Simulation summary

Within r²SCAN+rVV10 shifted to the HSE06 gap, CsAgDyCl5 (C2/c) is found to have a n (λ = 589 nm, E at 28° to a) of 1.72, an index of refraction at 589 nm for light polarized 44° from the c-axis of 1.76 and a refractive index for 589 nm light polarised parallel to the b-axis of 1.76.
Within r2SCAN, rhombohedral RbKH2 (R-3m) is found to have a formation enthalpy of -0.27 eV atom⁻¹.
Within r2SCAN, rhombohedral Rb2NbTe3O12 (R-3m) is found to have a calculated band gap including spin-orbit coupling of 0.00 eV.
Within r2SCAN, tetragonal ZrAsSe (P4/nmm) is found to have a band center ε_4p − E_F of occupied Se states of -4.40 eV.
tetragonal TiPt7Ge2 (I4/mmm) was studied in r2SCAN, where its real part of the dielectric function at 633 nm equals 0.22 and its optical dielectric constant (imaginary part, 633 nm) equals 32.
Within r2SCAN, tetragonal SrAg2Zn4 (I4/mmm) is found to have a 4d-projected local density of states at the Fermi level per eV per strontium atom of 0.55, a 4d-projected local density of states at the Fermi level per eV per silver atom of 0.043 and a 3d-projected local density of states at the Fermi level per eV per zinc atom of 0.005.
monoclinic Cs2UW3O12 (P2/m) was studied in r²SCAN+U, where its occupation n_5d per W atom equals 3.0, its band center ε_5d − E_F of occupied W states equals -6.68 eV, its occupation n_2p per O atom equals 4.8 and its band center ε_2p − E_F of occupied O states equals -5.04 eV.
Within r2SCAN, orthorhombic YZnGa (Immm) is found to have an occupation n_4p per Ga atom of 2.8 and a band center ε_4p − E_F of occupied Ga states of -2.41 eV.